DFT results

1. CaNi2Si2 in #139: PBEsol density of states within about 0.2 eV of the Fermi level 0.578 states/eV per atom, shear modulus (Hill average) 58.21 GPa, Young's modulus (Hill average) 149.4 GPa, elastic constant C11 200.3 GPa, elastic constant C12 52.24 GPa, elastic constant C13 86.77 GPa
2. NbC in #187, on the lattice of NbN: PBE+rVV10L density of states within about 0.2 eV of the Fermi level 0.733 states/eV per atom, mean Fermi velocity 4.049 10⁵ m/s, Drude plasma energy (mean over directions) 5.770 eV, Drude plasma energy (in the basal plane) 5.791 eV, Drude plasma energy (along c) 5.728 eV, resistivity times mean free path, ρλ (mean over directions) 6.790 10⁻¹⁶ Ω m²
3. NbRu2Ti in #225: PBEsol (remark: doubtful) density of states within about 0.2 eV of the Fermi level 0.956 states/eV per atom
4. ScP2 in P6/mmm: r2SCAN density of states within about 0.2 eV of the Fermi level 0.431 states/eV per atom, mean Fermi velocity 8.771 10⁵ m/s, Drude plasma energy (mean over directions) 7.774 eV, Drude plasma energy (in the basal plane) 8.855 eV, Drude plasma energy (along c) 4.947 eV, resistivity times mean free path, ρλ (mean over directions) 7.934 10⁻¹⁶ Ω m²
5. VNbCN in #156, on the lattice of HfNbCN: PW91 density of states within about 0.2 eV of the Fermi level 0.671 states/eV per atom, mean Fermi velocity 2.964 10⁵ m/s
6. Pd2AgSn in #187, on the lattice of Au2AgSn: r2SCAN density of states within about 0.2 eV of the Fermi level 0.342 states/eV per atom, mean Fermi velocity 7.078 10⁵ m/s, Drude plasma energy (mean over directions) 5.194 eV, Drude plasma energy (in the basal plane) 5.527 eV, Drude plasma energy (along c) 4.454 eV, resistivity times mean free path, ρλ (mean over directions) 15.40 10⁻¹⁶ Ω m²
7. TaTi2C3 in #164: PBEsol density of states within about 0.2 eV of the Fermi level 0.256 states/eV per atom, Drude plasma energy (mean over directions) 5.254 eV, Drude plasma energy (in the basal plane) 5.141 eV, Drude plasma energy (along c) 5.474 eV, resistivity times mean free path, ρλ (mean over directions) 11.86 10⁻¹⁶ Ω m², resistivity times mean free path, ρλ (in the basal plane) 12.47 10⁻¹⁶ Ω m²
8. LaAlSi in #187: optB88-vdW (remark: doubtful) density of states within about 0.2 eV of the Fermi level 0.260 states/eV per atom
9. TaSiC2 in #115: PBEsol density of states within about 0.2 eV of the Fermi level 0.506 states/eV per atom, mean Fermi velocity 4.176 10⁵ m/s, shear modulus (Hill average) 58.08 GPa, Young's modulus (Hill average) 159.2 GPa, elastic constant C11 362.3 GPa, elastic constant C12 95.34 GPa
10. HfZr3N4 in #139: PBE density of states within about 0.2 eV of the Fermi level 0.319 states/eV per atom
11. LuNiC2 in #38: r2SCAN density of states within about 0.2 eV of the Fermi level 0.231 states/eV per atom, mean Fermi velocity 4.437 10⁵ m/s, Drude plasma energy (mean over directions) 3.409 eV, resistivity times mean free path, ρλ (mean over directions) 20.87 10⁻¹⁶ Ω m²
12. NbRuPtAl in #99: r2SCAN density of states within about 0.2 eV of the Fermi level 0.668 states/eV per atom, mean Fermi velocity 3.961 10⁵ m/s